Compound & Case & Method & Remark & ¹⁷O quadrupolar coupling constant C_Q [MHz] \\
\hline
amorphous InGaZnO4 & O atom (bonded to 1 In, 1 Ga and 1 Zn at 1.81 to 2.13 Å), defect-free, quenched sample 4 & HSE06 on r2SCAN geometries & such values missed their lab check; a learned potential made the glass & 4.20 \\